Calculated properties

Formula & Symmetry & Case & Theory & Remark & Result \\
\hline
In₂MnTi₂S₆ & C2/m, #12 & - & LAK & - & net magnetic moment μ 0.45 μB per atom \\
Zr3GaN & Cmcm & C substituting for N, 1 in 6 & DFT (LDA) & - & DOS within ~0.4 eV of EF 0.630 states/eV per atom \\
α-NaVO₃(110) & - & 13.8 Å film & DFT-PBEsol & - & specific surface energy 0.28 J m⁻² \\
MgTi₂C & R3m, #160 & point defect P_C, 1 in 7 & AM05 & doubtful: it includes the strain energy of another functional's geometry & substitution energy 0.32 eV \\
Ga5BAs6 & P1 & S substituting for As (site 5 of 6), 1 in 24 & DFT-r2SCAN & doubtful & substitution energy 0.03 eV \\
SnTe2 & P63mc & I substituting for Te (site 1 of 2), 1 in 16 & DFT-HSE06 & doubtful: it includes the strain energy of another functional's geometry & substitution energy -0.69 eV \\
Rb₂NaRuF₆ & Fm3̄m, #225 & neutral point defect Fᵢ, 30-atom cell, from the pure elements & DFT-r2SCAN & - & formation energy E_f -1.05 eV \\
Ta₂IrAl₃(101̄0) & P6₃/mmc, #194 & 8.9 Å film & DFT-HSE06 & - & WF 4.01 eV \\